1. YP3O9 in Cc: r²SCAN peak electromechanical coupling k² of the shear thickness mode 1.2 %, maximum clamped-film piezoelectric constant e31,f 0.23 C/m2, maximum harvesting FOM (e31,f)²/(ε_0ε_r) 1.1 GPa
2. ZnRuTaO6 in P42nm, No. 102: r²SCAN and HSE06 peak electromechanical coupling k² of the shear thickness mode 1.4 %, maximum clamped-film piezoelectric constant e31,f 0.93 C/m2, maximum harvesting FOM (e31,f)²/(ε_0ε_r) 2.9 GPa
3. AlNb3(PO4)6 in R3, No. 146: r²SCAN peak electromechanical coupling k² of the shear thickness mode 0.2 %, maximum clamped-film piezoelectric constant e31,f 0.17 C/m2, maximum harvesting FOM (e31,f)²/(ε_0ε_r) 0.31 GPa
4. Ba3Ga3NbSi2O14 in P321, No. 150: r²SCAN peak electromechanical coupling k² of the shear thickness mode 5.0 %, maximum clamped-film piezoelectric constant e31,f 0.71 C/m2, maximum harvesting FOM (e31,f)²/(ε_0ε_r) 4.6 GPa
5. TeSe2 in P21, No. 4: r²SCAN+rVV10 and r²SCAN peak electromechanical coupling k² of the shear thickness mode 30.2 %, maximum clamped-film piezoelectric constant e31,f 1.04 C/m2, maximum harvesting FOM (e31,f)²/(ε_0ε_r) 5.4 GPa
6. half-Heusler HfIrSb: r²SCAN peak electromechanical coupling k² of the shear thickness mode 0.2 %, maximum clamped-film piezoelectric constant e31,f 0.21 C/m2, maximum harvesting FOM (e31,f)²/(ε_0ε_r) 0.24 GPa
7. InSe3 in P1: r²SCAN+rVV10 and r²SCAN peak electromechanical coupling k² of the shear thickness mode 20.9 %, maximum clamped-film piezoelectric constant e31,f 0.80 C/m2, maximum harvesting FOM (e31,f)²/(ε_0ε_r) 5.2 GPa
8. SrCaTi2N4 in P4mm, No. 99: r²SCAN peak electromechanical coupling k² of the shear thickness mode 7.2 %, maximum clamped-film piezoelectric constant e31,f 1.33 C/m2, maximum harvesting FOM (e31,f)²/(ε_0ε_r) 6.7 GPa
9. Sr2V3O9 in Cc: r²SCAN+U and HSE06 peak electromechanical coupling k² of the shear thickness mode 1.9 %, maximum clamped-film piezoelectric constant e31,f 0.32 C/m2, maximum harvesting FOM (e31,f)²/(ε_0ε_r) 0.73 GPa
10. Zr9VO20 in P1, No. 1: r²SCAN+U and HSE06 peak electromechanical coupling k² of the shear thickness mode 2.5 %, maximum clamped-film piezoelectric constant e31,f 0.63 C/m2, maximum harvesting FOM (e31,f)²/(ε_0ε_r) 2.7 GPa
11. LaTiTaO6 in Pna21, No. 33: r²SCAN peak electromechanical coupling k² of the shear thickness mode 1.5 %, maximum clamped-film piezoelectric constant e31,f 1.13 C/m2, maximum harvesting FOM (e31,f)²/(ε_0ε_r) 3.0 GPa
12. BeSnP2 in I-42d, No. 122: r²SCAN peak electromechanical coupling k² of the shear thickness mode 0.0 %, maximum clamped-film piezoelectric constant e31,f 0.06 C/m2, maximum harvesting FOM (e31,f)²/(ε_0ε_r) 0 GPa
13. Pr4O4(PO4)Cl in Pmn21, No. 31: r²SCAN peak electromechanical coupling k² of the shear thickness mode 13.5 %, maximum clamped-film piezoelectric constant e31,f 1.24 C/m2
14. ErCrO4 in I4122, No. 98: r²SCAN+U and HSE06 peak electromechanical coupling k² of the shear thickness mode 0.1 %, maximum clamped-film piezoelectric constant e31,f 0.15 C/m2, maximum harvesting FOM (e31,f)²/(ε_0ε_r) 0.24 GPa
15. AgZn2GaS4 in I-42m, No. 121: r²SCAN peak electromechanical coupling k² of the shear thickness mode 0.9 %, maximum clamped-film piezoelectric constant e31,f 0.17 C/m2, maximum harvesting FOM (e31,f)²/(ε_0ε_r) 0.4 GPa
16. CsBrO3 in R3m, No. 160: r²SCAN peak electromechanical coupling k² of the shear thickness mode 9.1 %, maximum clamped-film piezoelectric constant e31,f 0.19 C/m2, maximum harvesting FOM (e31,f)²/(ε_0ε_r) 0.64 GPa